Calculated properties

Ga5NAs4 (Imm2) by r2SCAN => a-axis length 3.852 Å, cell length b 19.36 Å, c 5.375 Å, theoretical density 5.487 g cm⁻³, average nearest-neighbor distance ⟨dNN⟩ 2.259 Å
RbCdSbBr5Cl (P1) by optB88-vdW (remark: doubtful: it includes the strain energy of another functional's geometry) => enthalpy of mixing ΔH_mix from the P312 end members RbCdSbCl6 and RbCdSbBr6 -1.580 meV/atom
Nb4CN (Cmmm) by PET-OMAD-S (machine-learned potential) => volume per atom 14 Å^3/atom
Ca4ZnIn (P4/mmm) by PBEsol => formation enthalpy -0.3 eV per atom